1. calcium rhenium nitride (Ca$_4$ReN$_4$) (space group No. 2), start: r²SCAN: G₀W₀@r²SCAN G0W0 electron lifetime at 2 eV 2.45 fs, electron λ$_{inel}$ (2 eV, G₀W₀) 0.4 nm, electron λ$_{inel}$ (5 eV, G₀W₀) 0.2 nm